Simulation summary

compound & space group & method & HSE06 mean hole effective mass m$_{h}$* [mₑ] \\
\hline
orthorhombic BaHf$_{4}$N$_{6}$ & Cmcm, orthorhombic & HSE06 with spin-orbit coupling where it matters, averaged at 300 K, over all directions & 1.40 \\